Calculated properties

- CoCp2 adsorbed on α-cristobalite SiO2(101) with 4.9 single silanols per nm², coverage 0.61 per nm², intact: r2SCAN+rVV10 minimum non-bonding separation of adsorbate Co from surface H 2.72 Å, largest change in cobalt-carbon bond length on adsorption 0.090 Å, maximum adsorption-induced C–C bond length change -0.038 Å
- dicobalt hexacarbonyl tert-butylacetylene adsorbed on amorphous Al2O3 with 7.2 OH per nm², non-dissociative adsorption, θ = 0.45 nm⁻²: r2SCAN+rVV10 (remark: one small patch, and a learned potential made the glass; the surface is metastable, as it has a lower form) minimum non-bonding separation of adsorbate Co from surface H 2.66 Å, largest change in cobalt-carbon bond length on adsorption 0.017 Å, maximum adsorption-induced Co–Co bond length change 0.012 Å